Simulation summary

We ran ωB97X-D3(BJ) on the gas-phase formation of Mo(CH2CHCH2)3(CH3) and Al(CH2CHCH2)(CH3)2 from Mo(CH2CHCH2)4 and Al(CH3)3 via ligand exchange and found that its molar reaction entropy Δ_rS at T = 298 K and p = 1 bar is 42.3 J/(mol K) and its ΣZPE(products) − ΣZPE(reactants) is -7.2 kJ mol⁻¹.
We ran ωB97X-D3(BJ) on the gas-phase silylation RuF5 + Si2H6 → Ru(SiH3)F4 + SiH3F (remark: spin-contaminated; a species has a lower, rearranged form; a species is a high-lying doublet, not what would really form) and found that its molar reaction entropy Δ_rS at T = 298 K and p = 1 bar is 6.1 J/(mol K).
When the gas-phase ligand exchange V(N(CH3)2)4 + AlCl3 → V(N(CH3)2)3Cl + Al(N(CH3)2)Cl2 is calculated with ωB97X-D3(BJ), the molar reaction entropy Δ_rS at T = 298 K and p = 1 bar is 28.3 J/(mol K) and the ΣZPE(products) − ΣZPE(reactants) is 3.2 kJ mol⁻¹.
We ran ωB97X-D3(BJ) on the gas-phase protolysis CrO2Cl2 + HI → CrO2ClI + HCl and found that its molar reaction entropy Δ_rS at T = 298 K and p = 1 bar is 5.9 J/(mol K) and its ΣZPE(products) − ΣZPE(reactants) is 1.7 kJ mol⁻¹.
When the gas-phase oxygen transfer MoCp(CO)(NO) + N2O → MoOCp(CO)(NO) + N2 is calculated with ωB97X-D3(BJ) (ωB97X-V for some structures), the molar reaction entropy Δ_rS at T = 298 K and p = 1 bar is 3.1 J/(mol K) and the ΣZPE(products) − ΣZPE(reactants) is -8.7 kJ mol⁻¹.
We ran ωB97X-D3(BJ) on the reaction of Co(acac)2 with SiH2Cl2 in the gas phase to give Co(acac)Cl and SiH2ClOC(CH3)(CHC(CH3)(O)) (acac: acetylacetonate) and found that its molar reaction entropy Δ_rS at T = 298 K and p = 1 bar is 25.0 J/(mol K) and its ΣZPE(products) − ΣZPE(reactants) is 2.4 kJ mol⁻¹.
When the gas-phase reaction TiF4 + CH3CH2OH → Ti(CH3CH2O)F3 + HF is calculated with ωB97X-D3(BJ), the molar reaction entropy Δ_rS at T = 298 K and p = 1 bar is 4.3 J/(mol K) and the ΣZPE(products) − ΣZPE(reactants) is -6.8 kJ mol⁻¹.
We ran ωB97X-D3(BJ) on the gas-phase ligand exchange Nb((CH3)3CN)(N(CH3)2)3 + SiH2I2 → Nb((CH3)3CN)(N(CH3)2)2I + SiH2IN(CH3)2 and found that its molar reaction entropy Δ_rS at T = 298 K and p = 1 bar is 12.7 J/(mol K) and its ΣZPE(products) − ΣZPE(reactants) is 4.4 kJ mol⁻¹.
We ran ωB97X-D3(BJ) on the gas-phase reaction between CrO2Cl2 and SiF2 yielding the insertion product CrO2(SiClF2)Cl (remark: a species has a lower, rearranged form) and found that its molar reaction entropy Δ_rS at T = 298 K and p = 1 bar is -150.4 J/(mol K) and its ΣZPE(products) − ΣZPE(reactants) is 6.0 kJ mol⁻¹.
We ran ωB97X-D3(BJ) on the gas-phase ligand exchange MoBr4 + SiH2I2 → MoBr3I + SiH2BrI and found that its molar reaction entropy Δ_rS at T = 298 K and p = 1 bar is 15.5 J/(mol K) and its ΣZPE(products) − ΣZPE(reactants) is 0.5 kJ mol⁻¹.
We ran ωB97X-D3(BJ) on the gas-phase protolysis Si(CH3)(N(CH3)2)(NH2)2 + NH3 → Si(N(CH3)2)(NH2)3 + CH4 and found that its molar reaction entropy Δ_rS at T = 298 K and p = 1 bar is -19.8 J/(mol K) and its ΣZPE(products) − ΣZPE(reactants) is 1.3 kJ mol⁻¹.
We ran ωB97X-D3(BJ) on the gas-phase oxidative addition Ir(CH2CHCH2)(CO)2 + SiH2Cl2 → Ir(CH2CHCH2)(SiH2Cl)Cl(CO)2 (remark: the path may end in a higher isomer of the product) and found that its molar reaction entropy Δ_rS at T = 298 K and p = 1 bar is -181.2 J/(mol K) and its ΣZPE(products) − ΣZPE(reactants) is 7.3 kJ mol⁻¹.
We ran ωB97X-D3(BJ) on the gas-phase reaction Al(CH3CH(CH3)O)(CH3)2 + SiH3OH → Al(OSiH3)(CH3)2 + CH3CH(CH3)OH (second reactant: a molecular model of a lone silanol, in its smallest model; surface modeled: silica) and found that its molar reaction entropy Δ_rS at T = 298 K and p = 1 bar is 9.8 J/(mol K).
We ran ωB97X-D3(BJ) on the gas-phase reaction between RhH(PF3)4 and NH2 yielding Rh(PF3)4 and NH3 by abstraction and found that its molar reaction entropy Δ_rS at T = 298 K and p = 1 bar is 16.8 J/(mol K) and its ΣZPE(products) − ΣZPE(reactants) is 17.3 kJ mol⁻¹.
We ran ωB97X-D3(BJ) on the gas-phase formation of WOF3I and SiH2FI from WOF4 and SiH2I2 via ligand exchange and found that its molar reaction entropy Δ_rS at T = 298 K and p = 1 bar is 17.7 J/(mol K) and its ΣZPE(products) − ΣZPE(reactants) is 0.6 kJ mol⁻¹.
When the gas-phase addition Mo((CH3)3CN)2Cl2 + HCl → Mo((CH3)3CNH)((CH3)3CN)Cl3 is calculated with ωB97X-D3(BJ), the molar reaction entropy Δ_rS at T = 298 K and p = 1 bar is -153.7 J/(mol K) and the ΣZPE(products) − ΣZPE(reactants) is 17.4 kJ mol⁻¹.